First-principles data

When Cs1 In1 S4 Y2 [P-6m2] is calculated with r2SCAN+rVV10, the electron DOS effective mass is 2.8 mₑ, the conduction band effective density of states N_c at 300 K is 1.2e+20 per cm³, the ΔE to next CB is 0.22 eV, the hole effective mass m_h* is 1.0 mₑ, the m*_DOS,h is 1.3 mₑ and the VB effective density of states at 300 K is 3.5e+19 per cm³.
When ZnCrO4 [P21/c] is calculated with r²SCAN, the electron DOS effective mass is 4.2 mₑ, the conduction band effective density of states N_c at 300 K is 2.1e+20 per cm³, the ΔE to next CB is 0.06 eV, the hole effective mass m_h* is 4.8 mₑ, the m*_DOS,h is 7.4 mₑ and the VB effective density of states at 300 K is 5.1e+20 per cm³.
We ran r2SCAN+rVV10 on C19H19NS [P21] and found that its electron DOS effective mass is 7.2 mₑ, its conduction band effective density of states N_c at 300 K is 4.9e+20 per cm³, its ΔE to next CB is 0.00 eV, its hole effective mass m_h* is 14 mₑ, its m*_DOS,h is 8.2 mₑ and its VB effective density of states at 300 K is 5.8e+20 per cm³.
When NaAtO3 [Pnma] is calculated with r²SCAN, the electron DOS effective mass is 4.1 mₑ, the conduction band effective density of states N_c at 300 K is 2.1e+20 per cm³, the ΔE to next CB is 0.00 eV, the hole effective mass m_h* is 4.9 mₑ, the m*_DOS,h is 5.2 mₑ and the VB effective density of states at 300 K is 2.9e+20 per cm³.